First-principles data

DFT-r2SCAN predicts that a neutral Rh-on-Zn antisite (next to 4 Rh and 8 Zn) in RhCu2Zn5 in C2/m (32-atom cell) has a DOS near EF (about ±0.4 eV) of 0.272 states/eV per atom.
MACE-MPA-0 (machine-learned potential) predicts that SnSiO4 in Pmmm has a ΔEf of -2.07 eV per atom.